SrPd2P4 (Fddd) / r2SCAN meta-GGA / DOS at the Fermi level: 0.36 per eV per atom
Sr3Pt3Si (C2/m) / r2SCAN meta-GGA / DOS at the Fermi level: 0.36 per eV per atom
hexagonal Ta2NbAlB8 (P6/mmm) / r2SCAN meta-GGA / DOS at the Fermi level: 0.24 per eV per atom
monoclinic BaGaAs (C2/m) / r2SCAN+rVV10 / DOS at the Fermi level: 0.16 per eV per atom
Er4Rh7Ge6 (Im-3m) / r2SCAN meta-GGA / DOS at the Fermi level: 0.48 per eV per atom
orthorhombic CaScSn2 (Amm2) / r2SCAN meta-GGA / DOS at the Fermi level: 0.68 per eV per atom
trigonal Zr8C3Sb2N3 (P-3m1) / r2SCAN meta-GGA / DOS at the Fermi level: 0.41 per eV per atom
monoclinic Ce6PSe3S2 (C2/m) / r2SCAN meta-GGA / DOS at the Fermi level: 0.68 per eV per atom
monoclinic TiTaSe4 (C2/m) / r2SCAN+rVV10 / DOS at the Fermi level: 0.38 per eV per atom
Ti10CSb6 (P-31m) / r2SCAN meta-GGA / DOS at the Fermi level: 0.56 per eV per atom
tetragonal Pt12ZnIn3 (P4/mmm) / r2SCAN meta-GGA / DOS at the Fermi level: 0.82 per eV per atom
monoclinic Y3Pd4Ge6 (P2_1/m) / r2SCAN meta-GGA / DOS at the Fermi level: 0.34 per eV per atom
hexagonal Y6AlTe2 (P-62m) / r2SCAN+rVV10 / DOS at the Fermi level: 0.73 per eV per atom
hexagonal BaZnSn (P6_3/mmc) / r2SCAN meta-GGA / DOS at the Fermi level: 0.16 per eV per atom
orthorhombic LaRh2Sb (Pnma) / r2SCAN meta-GGA / DOS at the Fermi level: 0.49 per eV per atom
GdCu4In (F-43m) / r2SCAN meta-GGA / DOS at the Fermi level: 0.025 per eV per atom
tetragonal Sc3Pd4Al (I4/mmm) / r2SCAN meta-GGA / DOS at the Fermi level: 0.53 per eV per atom
Ti4Ta2In (C2/m) / r2SCAN meta-GGA / DOS at the Fermi level: 0.94 per eV per atom
orthorhombic ScMoB3 (Cmcm) / r2SCAN meta-GGA / DOS at the Fermi level: 0.18 per eV per atom
ScNi4As2 (P42/mnm) / r2SCAN meta-GGA / DOS at the Fermi level: 0.63 per eV per atom
tetragonal LiRaPo2 (P4/nmm) / r2SCAN+rVV10 / DOS at the Fermi level: 0.12 per eV per atom
tetragonal ScMgNi2 (P4/mmm) / r2SCAN meta-GGA / DOS at the Fermi level: 0.57 per eV per atom
orthorhombic IrAuZn2 (Cmmm) / r2SCAN meta-GGA / DOS at the Fermi level: 0.21 per eV per atom
tetragonal Ni2AuGa2 (P4/mbm) / r2SCAN meta-GGA / DOS at the Fermi level: 0.40 per eV per atom